First-principles data

With GGA-PBEsol, we obtain for Au3 Ba1 Ge1 [I4mm] a density of states within about 0.2 eV of the Fermi energy of 0.403 states/eV per atom.
Calculations on an Ag dopant on a Cu site (AgCu) in Cu1 O1 [I4/m] (1 in 16) with r²SCAN yield a substitution energy of 1.0 eV.